r2SCAN+SOC gives HgMg2Te5Zn2 (#160) (at 0.5 GPa) a volume of 31.6 Å³/atom.

PET-OMat-S (machine-learned potential) gives AgPdScZn (#44) a volume of 17.1 Å³/atom.